Calculated properties

InAu6Sc2 (space group C2/m); DFT-r2SCAN; volume 18.6 Å³ per atom
LaCa2SbO6 (space group P2_1/c); DFT-r2SCAN; distance to the next valence band 0.07 eV
VNa2KF6 (space group P2_1/c); r²SCAN+U shifted to the HSE06 gap; refractive index at 589 nm (nearly perpendicular to the ab plane) 1.41; refractive index at 589 nm (along b) 1.41; refractive index at 589 nm (at 4° from a) 1.42
Ta2Rh5Ge (space group Pbam); DFT-r2SCAN; mean Bader basin volume (Ta) 12.4 Å³; mean Bader basin volume (Rh) 15.9 Å³; mean Bader basin volume (Ge) 12.8 Å³
Na2Eu(CO3)F3 (space group Pbca); DFT-r2SCAN; energy above hull 0.0 meV/atom; cohesive energy 5.07 eV/atom; density 4.19 g/cm³
CaCd5O6 (space group C2/m); DFT-HSE06; calculated least direct gap 1.70 eV; calculated band gap with spin-orbit coupling 1.57 eV
La6InSi2 (space group Immm); DFT-r2SCAN; electrons per atom (filled shells, In 5p) 2.3; band centre from the Fermi level (filled shells, In 5p) -1.14 eV; electrons per atom (filled shells, Si 3p) 2.8; band centre from the Fermi level (filled shells, Si 3p) -2.14 eV
Ca5P8 (space group C2/m); DFT-r2SCAN; electron mass (along b) 0.37 m_e; electron mass (at 6° from the normal to the bc plane) 0.42 m_e; electron mass (at 6° from c) 2.9 m_e
Au2IrLa3 (space group C2/m); DFT-r2SCAN; wavelength (dip in reflectance) 490 nm; reflectance (dip in reflectance) 22 %
ZnPt2Ni8 (space group C2/m); DFT-r2SCAN; mean Bader charge (Ni) 0.10 e; mean Bader charge (Pt) -0.55 e; mean Bader charge (Zn) 0.31 e
AuWTi2 (space group P4/mmm); DFT-r2SCAN; unscreened plasma energy of free electrons 4.54 eV; least unscreened plasma energy over polarisations 4.03 eV; lowest plasmon 13.20 eV; sunlight absorbed by an opaque piece 41 %; daylight through a 10 nm film 16 %; width of hyperbolic range 0.00 eV
K6Br5F (space group C2/m); r²SCAN+rVV10; volume 31.9 Å³ per atom